First-principles data

ordered In0.25Ga0.75P (Pm), at 3 GPa by HSE06 hybrid DFT => longest In–neighbour distance in the first coordination sphere 2.507 angstrom, relative change in volume ΔV/V_0 -3.365 %
rubidium thallium indium oxide Rb2TlInO4 (P2/m), -2% biaxial strain in the (010) plane by r2SCAN meta-GGA => longest In–neighbour distance in the first coordination sphere 2.265 angstrom, strain perpendicular to the (010) plane 1.767 %
In4AlGaP4Sb2 (P1) by HSE06 hybrid DFT => longest In–neighbour distance in the first coordination sphere 2.808 angstrom
In3AsS3 (Cm), +4.5% uniaxial strain along [001] by HSE06 hybrid DFT => longest In–neighbour distance in the first coordination sphere 2.645 angstrom, mean ε_trans -0.805 %
Ag2In (Cmcm), -1.5% biaxial strain in the (001) plane by r2SCAN meta-GGA => longest In–neighbour distance in the first coordination sphere 3.118 angstrom
indium selenide InSe (C2/m), +1.5% biaxial strain in the (100) plane by HSE06+D3 => longest In–neighbour distance in the first coordination sphere 2.786 angstrom
InGaAl2P4 (Cm), -3% biaxial strain in the (001) plane by r2SCAN meta-GGA => longest In–neighbour distance in the first coordination sphere 2.507 angstrom, strain perpendicular to the (001) plane 2.462 %
Ga2InAsSb2 (Imm2), +1.5% uniaxial strain along [001] by r2SCAN meta-GGA => longest In–neighbour distance in the first coordination sphere 2.798 angstrom, mean ε_trans -0.463 %
ordered Al0.25In0.75P0.75Sb0.25 (Pm), -1.2% uniaxial strain along [100] by r2SCAN meta-GGA => longest In–neighbour distance in the first coordination sphere 2.789 angstrom, mean ε_trans 0.415 %
In2BiSbS2 (Cm), -2% uniaxial strain along [010] by r²SCAN+D3(BJ) => longest In–neighbour distance in the first coordination sphere 2.857 angstrom, mean ε_trans 0.649 %
ordered In0.6Ga0.4P0.8As0.2 (Imm2), -0.5% biaxial strain in the (001) plane by HSE06 hybrid DFT => longest In–neighbour distance in the first coordination sphere 2.600 angstrom, strain perpendicular to the (001) plane 0.482 %
InGa3AlAs2Sb3 (Cm), at 4.5 GPa by HSE06 hybrid DFT => longest In–neighbour distance in the first coordination sphere 2.736 angstrom, relative change in volume ΔV/V_0 -6.519 %
brownmillerite Ba2In2O5, -1.2% uniaxial strain along [100] by r2SCAN meta-GGA => longest In–neighbour distance in the first coordination sphere 2.292 angstrom, mean ε_trans 0.455 %
ordered Al0.5In0.5SiS3 (Cm), +2.4% uniaxial strain along [100] by r²SCAN+D3(BJ) => longest In–neighbour distance in the first coordination sphere 3.041 angstrom, mean ε_trans -0.804 %
Mn-Fe-In-Ga compound MnFeInGa (Pmmm), -2% biaxial strain in the (010) plane by r2SCAN meta-GGA => longest In–neighbour distance in the first coordination sphere 2.815 angstrom, strain perpendicular to the (010) plane 1.525 %
InAlPAs (Pmm2), -1.2% biaxial strain in the (010) plane by r2SCAN meta-GGA => longest In–neighbour distance in the first coordination sphere 2.591 angstrom, strain perpendicular to the (010) plane 0.805 %